First-principles data

According to hybrid DFT (HSE06), V$_4$CeO$_{12}$ (Pbcn) has a ν of the strongest IR band at the HSE06 level of 787 cm-1, a HSE06 I$_{IR}$ of the most intense line of 8081 km/mol per formula unit, a total IR intensity per unit volume (HSE06) of 101.79 km/mol per Å³, a fraction of the total IR intensity in the strongest line (HSE06) of 27 % and a HSE06 maximum zone-center phonon frequency without the non-analytical term correction of 1077 cm-1.
According to hybrid DFT (HSE06), Rh$_2$CuAgO$_4$ (R$\bar{3}$m) has a ν of the strongest IR band at the HSE06 level of 570 cm-1, a HSE06 I$_{IR}$ of the most intense line of 2530 km/mol per formula unit, a total IR intensity per unit volume (HSE06) of 33.75 km/mol per Å³, a fraction of the total IR intensity in the strongest line (HSE06) of 77 % and a HSE06 maximum zone-center phonon frequency without the non-analytical term correction of 719 cm-1.